Simulation summary

transition-state theory on rev-vdW-DF2//r2SCAN+rVV10 run on clean (0001) surface of ruthenium, reaction HfCp2Cl2 → C10H9Cl2Hf* + H* (by C-H scission; HfCp2Cl2 = dichlorobis(cyclopentadienyl)hafnium) at a full inhibitor layer of acetic acid (bound by AcOH → C2H3O2* + ½ H2; 7.6 per nm²), 1.57 nm² cell, gas at 10 Pa (remark: not checked against measurements; a surface atom is drawn up, over an unknown barrier; from a constrained structure, not a true saddle; with estimated vibrations) finished: common logarithm of the forward reaction rate coefficient (per second, from the adsorbed state) at 250 °C = -45.7
transition-state theory on ωB97M-V//r2SCAN+rVV10 run on a-HfO₂ with a surface OH coverage of 6.7 per nm², reaction ZrCp(NMe2)3 → Zr(C5H5)(NMe2)2* + NMe2* (ZrCp(NMe2)3 = (cyclopentadienyl)tris(dimethylamido)zirconium), 1.19 nm² cell, gas at 10 Pa (remark: r2SCAN+rVV10 missed its lab check on sticking probabilities; a lower path may exist; includes a rearrangement of the surface; one patch of a glass that a learned potential made; the saddle may be that of another motion; with estimated vibrations) finished: common logarithm of the forward reaction rate coefficient (per second, from the adsorbed state) at 250 °C = -2.6
transition-state theory on rev-vdW-DF2//r2SCAN+rVV10 run on a-Al₂O₃ with a surface OH coverage of 7.2 per nm², reaction W(CO)6 → W(CO)5* + CO at a full inhibitor layer of aniline (bound by aniline + OH* → C6H6N* + H2O; 4.5 per nm²), less one molecule per cell,, 1.11 nm² cell, gas at 10 Pa (remark: not checked against measurements; from a constrained structure, not a true saddle; one patch of a glass that a learned potential made; the slab has a lower form; with estimated vibrations) finished: common logarithm of the forward reaction rate coefficient (per second, from the adsorbed state) at 250 °C = -15.7
transition-state theory on ωB97M-V//r2SCAN+rVV10 run on amorphous SiO2 with 4.1 OH per nm², reaction Ru(tmm)(CO)3 → Ru(tmm)(CO)2* + CO (Ru(tmm)(CO)3 = tricarbonyl(trimethylenemethane)ruthenium), 1.45 nm² cell, gas at 10 Pa (remark: r2SCAN+rVV10 missed its lab check on sticking probabilities; one patch of a glass that a learned potential made; the adsorbed and transition states count from slightly different forms of the surface; the saddle may be that of another motion; the slab has a lower form; with estimated vibrations) finished: common logarithm of the forward reaction rate coefficient (per second, from the adsorbed state) at 250 °C = -4.0
transition-state theory on ωB97M-V//r2SCAN+rVV10 run on non-crystalline Si₃N₄ with 4.3 surface NH₂ and 4.3 surface NH per square nanometer, reaction [C2F3O2]* + MoO2Cl2 → Cl* + [C2F3O2]MoO2Cl at a full inhibitor layer of CF3COOH (bound by CF3COOH + NH2* → C2O2F3* + NH3; 3.4 per nm²), 1.16 nm² cell, gas at 10 Pa (remark: not checked against measurements; its edge-sharing tetrahedra may be unusually reactive; one patch of a glass that a learned potential made; the slab has a lower form; with estimated vibrations) finished: common logarithm of the forward reaction rate coefficient (per second, from the adsorbed state) at 400 °C = -2.6
transition-state theory on optB88-vdW//r2SCAN+rVV10 run on H-covered Si₀.₅Ge₀.₅(100)-(2×1) in which both atoms of every dimer carry one H each, reaction Ge-H* + HfCl4 → Ge-Cl* + HfHCl3, 1.22 nm² cell, gas at 10 Pa (remark: r2SCAN+rVV10 missed its lab check on sticking probabilities; one random arrangement of the alloy; with estimated vibrations) finished: common logarithm of the forward reaction rate coefficient (per second, from the adsorbed state) at 250 °C = 1.8
transition-state theory on rev-vdW-DF2//r2SCAN+rVV10 run on clean (110) surface of tungsten, reaction MoCl5 → MoCl5* (between the inhibitors) at a full inhibitor layer of ethanol (bound by EtOH → C2H5O* + ½ H2; 6.7 per nm²), 1.48 nm² cell, gas at 10 Pa (remark: not checked against measurements; each molecule is taken to wait as the bound ion; from a constrained structure, not a true saddle; the adsorbed precursor is ionized, so this holds only at about one per cell; the inhibitors move aside, over an unknown barrier; the top may be a constrained point on the way into the layer; with estimated vibrations) finished: common logarithm of the forward reaction rate coefficient (per second, from the adsorbed state) at 400 °C = -2.1
transition-state theory on optB88-vdW//r2SCAN+rVV10 run on bare Cu(111), reaction [Cl]* + Ru(EtCp)2 → EtCp* + [Cl]Ru(EtCp) (Ru(EtCp)2 = bis(ethylcyclopentadienyl)ruthenium) at a full inhibitor layer of trichloro(propyl)silane (bound by Si(nPr)Cl3 → SiC3H7Cl2* + Cl*; 2.0 per nm²), less one molecule per cell,, 1.48 nm² cell, gas at 10 Pa (remark: not checked against measurements; a lower path may exist; from a constrained structure, not a true saddle; the products lie above the transition state; with estimated vibrations) finished: common logarithm of the forward reaction rate coefficient (per second, from the adsorbed state) at 250 °C = -7.9